LDA predicts that RbLiSe(100) surface (No. 129) (film thickness 11.4 Å) (remark: doubtful: it includes the strain energy of another functional's geometry) has a surface energy per unit area of 0.45 J/m².

GGA-PBEsol gives Mg₂PtAl(0001) surface (No. 194) (film thickness 12.9 Å) a surface energy per unit area of 0.94 J/m².

HSE gives Y₄HfN₅(110) surface (No. 87) (film thickness 21.3 Å) (remark: doubtful: it includes the strain energy of another functional's geometry) a surface energy per unit area of 1.81 J/m².

BLYP predicts that the (100) surface of CuZrP2 (P4/nmm) (8.9 Å film) (remark: doubtful: it includes the strain energy of another functional's geometry) has a surface energy per unit area of 1.01 J/m².

r²SCAN gives Sc₂N(001) surface (No. 141) (film thickness 9.5 Å) a surface energy per unit area of 1.32 J/m².

PET-OMat-S (machine-learned potential) predicts that NaCaP(110) surface (No. 216) (film thickness 9.5 Å) has a surface energy per unit area of 0.54 J/m².

r²SCAN predicts that a (010) slab of Mn (manganese) (No. 63) (film thickness 13.7 Å) has a surface energy per unit area of 3.44 J/m².

SevenNet-l3i5 (machine-learned potential) gives Pb₂SnSTe₂(11-20) surface (No. 164) (film thickness 8.8 Å) a surface energy per unit area of 0.20 J/m².

TM gives Co₂AuCuSn₄(10-10) surface (No. 164) (film thickness 10.5 Å) (remark: doubtful: it includes the strain energy of another functional's geometry) a surface energy per unit area of 1.33 J/m².

r²SCAN gives the (110) surface of Pt4CuGa (C2/m) (10.8 Å film) a surface energy per unit area of 1.79 J/m².

GGA-PBEsol gives the (100) surface of GaAl2PSb2 (Imm2) (6.3 Å film) a surface energy per unit area of 0.68 J/m².

GGA-PBEsol gives Ag₇In₃(100) surface (No. 12) (film thickness 14.6 Å) a surface energy per unit area of 0.91 J/m².

GGA-PBEsol predicts that the (010) surface of Mg8Au3Bi2 (Cmmm) (21.9 Å film) has a surface energy per unit area of 0.62 J/m².

PET-OMat-S+D3(BJ) (machine-learned potential) gives Rb₄SSe(101) surface (No. 123) (film thickness 18.0 Å) a surface energy per unit area of 0.24 J/m².

GGA-PBEsol gives the (11-20) surface of KTlAu2Te2 (P-3m1) (11.6 Å film) a surface energy per unit area of 0.31 J/m².

r²SCAN gives a (100) slab of CsCuBr₃ (cesium copper tribromide) (No. 139) (film thickness 3.7 Å) a surface energy per unit area of 0.20 J/m².

HSE gives LaPd₂Ga(10-10) surface (No. 194) (film thickness 11.4 Å) (remark: doubtful: it includes the strain energy of another functional's geometry) a surface energy per unit area of 1.36 J/m².

GGA-PBEsol gives LaPtGe₂(001) surface (No. 63) (film thickness 6.6 Å) a surface energy per unit area of 1.18 J/m².

GGA-PBEsol gives YFeIrSi₂(100) surface (No. 119) (film thickness 6.0 Å) a surface energy per unit area of 2.45 J/m².

r2SCAN+SOC predicts that Rh₂Pt(100) surface (No. 62) (film thickness 10.8 Å) (remark: doubtful: it includes the strain energy of another functional's geometry) has a surface energy per unit area of 2.44 J/m².

r²SCAN predicts that the (001) surface of Mg3PdAu (Cmcm) (9.4 Å film) has a surface energy per unit area of 0.99 J/m².

r²SCAN predicts that the (110) surface of Au2Al (Fm-3m) (8.5 Å film) has a surface energy per unit area of 0.92 J/m².

WC gives Y₂PdGa(110) surface (No. 123) (film thickness 4.9 Å) (remark: doubtful: it includes the strain energy of another functional's geometry) a surface energy per unit area of 1.19 J/m².

GGA-PBEsol predicts that HfIrCuAl(110) surface (No. 216) (film thickness 8.8 Å) has a surface energy per unit area of 1.87 J/m².